Calculated properties

MoI₂ on the (111) surface of molybdenum by rev-vdW-DF2 -> shortest Mo-Mo bond length at the adsorbate/surface interface 2.42 Å, shortest adsorbate-to-substrate I–Mo bond distance 2.88 Å, longest intra-adsorbate Mo-I bond length 2.95 Å